Computed values

According to PBE, GaAlN2 (space group P3m1) (-0.75% biaxial strain in the (11-20) plane) has a m_h* (harmonic average over directions) of 0.705 m_0, a ΔE vs. the undeformed cell of 1.553 meV atom⁻¹ and a mean in-plane stress (negative in compression) of -2.901 GPa.
According to rev-vdW-DF2, MgGeTi2O6 (space group R3) has a formation energy from the elements of -2.77 eV atom⁻¹.
According to vdW-DF-C09, zinc-blende cadmium selenide has a calculated energy band gap of 0.60 eV. When CdSe (F-43m) is measured, the band gap is 1.7 eV (sphalerite, 300 K, direct).
According to LDA, SrPbZr2O6 (space group Pmm2) (+1.6% biaxial strain in the (010) plane, other dimensions held) has a calculated energy band gap of 3.20 eV.